DFT results

The reaction In-O-H* + SiMe3(NMe2) → In-O-SiMe3* + HNMe2 (next cycle's ligand exchange; following O-H* + InMe3 → O-InMe2* + CH4 and then O-InMe2* + H2O → O-InMe(OH)* + CH4 and then O-InMe(OH)* + H2O → O-In(OH)2* + CH4; the grafted In is bonded to one O and one OH of the surface) on OH-terminated α-cristobalite SiO₂(101) with 4.9 OH nm⁻² as single silanols (1.63 nm² supercell) was studied in HSE06-D3(BJ)//r2SCAN+rVV10 (remark: the saddle covers only a later part of the step; the starting surface has a lower form), where its calculated HOMO–LUMO gap of the thin slab at the TS (including surface states) equals 4.71 eV.